{"compound": "Sc2AlGaO6", "space_group": "R3", "method": "PET-OMat-S (machine-learned potential)", "lowest optical phonon at the zone centre (negative if imaginary) [cm⁻¹]": 185.8}
{"compound": "rhombohedral NbMn3Na2O8", "space_group": "R-3m", "method": "MACE-MPA-0 (machine-learned potential)", "remark": "not the ground state", "lowest optical phonon at the zone centre (negative if imaginary) [cm⁻¹]": -324.3}
{"compound": "hcp magnesium metal", "space_group": "P63/mmc", "system": "(0001)-plane biaxial strain: +1%", "method": "PET-OMAD-S (machine-learned potential)", "lowest optical phonon at the zone centre (negative if imaginary) [cm⁻¹]": 128.2}
{"compound": "trigonal Sc2YN3", "space_group": "P-3m1", "method": "PBE", "lowest optical phonon at the zone centre (negative if imaginary) [cm⁻¹]": 143.7}
{"compound": "tetragonal MoCaO2S", "space_group": "P4/mmm", "method": "MACE-MPA-0 (machine-learned potential)", "lowest optical phonon at the zone centre (negative if imaginary) [cm⁻¹]": -219.5}
{"compound": "trigonal ordered Si0.5Ge0.5", "space_group": "P3m1", "system": "uniaxial strain ∥ [0001]: +1.5%, transverse dimensions constant", "method": "PET-OMat-S (machine-learned potential)", "lowest optical phonon at the zone centre (negative if imaginary) [cm⁻¹]": 47.41}
{"compound": "rhombohedral PtGeSeTe", "space_group": "R3m", "method": "MACE-MPA-0 (machine-learned potential)", "lowest optical phonon at the zone centre (negative if imaginary) [cm⁻¹]": 38.12}
{"compound": "3R-MoSSe", "space_group": "R3m", "system": "-2% biaxial strain in the (0001) plane", "method": "PBE+D3(BJ)", "lowest optical phonon at the zone centre (negative if imaginary) [cm⁻¹]": 208.3, "mean electronic relative permittivity": 13.77, "long-wavelength refractive index (mean over directions)": 3.711}
{"compound": "hexagonal AlBNAs", "space_group": "P-6m2", "system": "under 1.5 GPa pressure", "method": "PET-OMAD-S+D3(BJ) (machine-learned potential)", "lowest optical phonon at the zone centre (negative if imaginary) [cm⁻¹]": -154.0}
{"compound": "antiperovskite InSc3N", "space_group": "Pm-3m", "system": "(001)-plane biaxial strain: -1.5%", "method": "PBE", "lowest optical phonon at the zone centre (negative if imaginary) [cm⁻¹]": 151.3}
{"compound": "hexagonal ordered PdRuGe0.5Si0.5", "space_group": "P-6m2", "method": "MACE-MPA-0 (machine-learned potential)", "lowest optical phonon at the zone centre (negative if imaginary) [cm⁻¹]": 24.58}
{"compound": "Ga6As", "space_group": "R-3m", "method": "PET-OMAD-S (machine-learned potential)", "lowest optical phonon at the zone centre (negative if imaginary) [cm⁻¹]": 51.35}
{"compound": "monoclinic ordered SnGe0.5Si1.5N4", "space_group": "Pm", "method": "PET-OMat-S (machine-learned potential)", "lowest optical phonon at the zone centre (negative if imaginary) [cm⁻¹]": 86.53}
{"compound": "Au2PdPbO4", "space_group": "I-4m2", "method": "SevenNet-0 (machine-learned potential)", "lowest optical phonon at the zone centre (negative if imaginary) [cm⁻¹]": -219.7}
{"compound": "AlN (aluminum nitride)", "system": "under biaxial strain of -4.5% in the (11-20) plane, other dimensions fixed", "method": "PBE", "lowest optical phonon at the zone centre (negative if imaginary) [cm⁻¹]": 234.7, "mean electronic relative permittivity": 4.395, "long-wavelength refractive index (mean over directions)": 2.096, "experiment": "unstrained AlN (P63mc): electronic permittivity = 4.6, refractive index = 2.2"}
{"compound": "hexagonal Li3As (lithium arsenide)", "space_group": "P63/mmc", "method": "MACE-MPA-0 (machine-learned potential)", "lowest optical phonon at the zone centre (negative if imaginary) [cm⁻¹]": 82.31}
{"compound": "hexagonal ordered Ta0.5Nb0.5N", "space_group": "P-6m2", "method": "MACE-MPA-0 (machine-learned potential)", "lowest optical phonon at the zone centre (negative if imaginary) [cm⁻¹]": 161.8}
{"compound": "trigonal SnSi5", "space_group": "P3m1", "method": "PET-OMAD-S (machine-learned potential)", "lowest optical phonon at the zone centre (negative if imaginary) [cm⁻¹]": 57.54}
{"compound": "MoSiC2", "space_group": "P3m1", "system": "+2.4% biaxial strain in the (0001) plane", "method": "r2SCAN", "lowest optical phonon at the zone centre (negative if imaginary) [cm⁻¹]": 172.5}
{"compound": "cubic Ca2SbPO6", "space_group": "Fm-3m", "system": "under 4 GPa pressure", "method": "PBE", "lowest optical phonon at the zone centre (negative if imaginary) [cm⁻¹]": -211.0}
{"compound": "Ti2N", "space_group": "R-3m", "method": "PBE", "lowest optical phonon at the zone centre (negative if imaginary) [cm⁻¹]": 222.9}
{"compound": "trigonal MoTiN2", "space_group": "P-3m1", "method": "PBEsol", "lowest optical phonon at the zone centre (negative if imaginary) [cm⁻¹]": 233.8}
{"compound": "trigonal VNb3C2", "space_group": "P3m1", "method": "r2SCAN", "lowest optical phonon at the zone centre (negative if imaginary) [cm⁻¹]": 84.52}
{"compound": "germanium-III", "system": "-1.2% [110] uniaxial strain", "method": "PBE", "lowest optical phonon at the zone centre (negative if imaginary) [cm⁻¹]": 48.98}
{"compound": "rhombohedral SrCN2 (strontium cyanamide)", "space_group": "R-3m", "system": "at the lattice parameters of CaCN2", "method": "optB88-vdW", "lowest optical phonon at the zone centre (negative if imaginary) [cm⁻¹]": 283.6}
{"compound": "orthorhombic SnAl2O5", "space_group": "Pnma", "method": "rigid-ion Morse (force field)", "lowest optical phonon at the zone centre (negative if imaginary) [cm⁻¹]": -94.86}
{"compound": "rhombohedral ordered MgS0.8Se0.2", "space_group": "R3m", "method": "PET-MAD-S 1.6 (machine-learned potential)", "lowest optical phonon at the zone centre (negative if imaginary) [cm⁻¹]": 44.81}
{"compound": "L10 PdPt", "system": "under biaxial strain of -1.5% in the (001) plane, other dimensions fixed", "method": "MACE-MPA-0 (machine-learned potential)", "lowest optical phonon at the zone centre (negative if imaginary) [cm⁻¹]": 134.1}
{"compound": "trigonal AgGaO2 (silver gallium oxide)", "space_group": "P3m1", "method": "MACE-MPA-0 (machine-learned potential)", "lowest optical phonon at the zone centre (negative if imaginary) [cm⁻¹]": 14.02}
{"compound": "2H-WSSe", "space_group": "P63mc", "system": "+1% biaxial strain in the (0001) plane", "method": "PET-OMat-S+D3(BJ) (machine-learned potential)", "lowest optical phonon at the zone centre (negative if imaginary) [cm⁻¹]": 23.53}
{"compound": "orthorhombic ordered In0.5Al0.5As0.5Sb0.5", "space_group": "Pmm2", "system": "(100)-plane biaxial strain: -0.75%", "method": "SevenNet-0+D3(BJ) (machine-learned potential)", "lowest optical phonon at the zone centre (negative if imaginary) [cm⁻¹]": 64.70}
{"compound": "MgGeN2", "space_group": "P3m1", "system": "+1% biaxial strain in the (0001) plane", "method": "RPBE", "lowest optical phonon at the zone centre (negative if imaginary) [cm⁻¹]": 158.9}